{"compound": "Si4Ge3C", "space_group": "P-43m, #215", "method": "r²SCAN", "remark": "doubtful: it includes the strain energy of another functional's geometry", "energy of mixing from SiC and SiGe in the F-43m structure [meV/atom]": 288.7}
{"compound": "Si4GeC3", "space_group": "P-43m, #215", "method": "r²SCAN", "remark": "doubtful: it includes the strain energy of another functional's geometry", "energy of mixing from SiC and SiGe in the F-43m structure [meV/atom]": 429.0}
{"compound": "Si8Ge7C", "space_group": "F-43m", "method": "MACE-MPA-0 (machine-learned potential)", "energy of mixing from SiC and SiGe in the F-43m structure [meV/atom]": 148.5, "Poisson's ratio (Hill average)": 0.272, "Vickers hardness (empirical estimate) [GPa]": 5.508, "longitudinal speed of sound in a polycrystal [km/s]": 5.525, "transverse speed of sound in a polycrystal [km/s]": 3.093, "elastic Debye temperature [K]": 375.9}
{"compound": "Si2GeC", "space_group": "P-4m2", "method": "PET-OMat-S (machine-learned potential)", "remark": "doubtful: the cell and its end members may not have kept one structure", "energy of mixing from SiC and SiGe in the F-43m structure [meV/atom]": 405.1}